With RPBE, we obtain for a (001) slab of ThAu3 (space group Pmmn, orthorhombic) an adsorption energy of C by RPBE of 3.09 eV, an adsorption energy of CO by RPBE of -0.50 eV and an adsorption energy of C less that of CO by RPBE of 3.59 eV.
With RPBE, we obtain for a (10-10) slab of PdAuSb2 (space group P-3m1, trigonal) an adsorption energy of C by RPBE of 3.98 eV, an adsorption energy of CH3 by RPBE of 0.83 eV and an adsorption energy of C less that of CH3 by RPBE of 3.15 eV.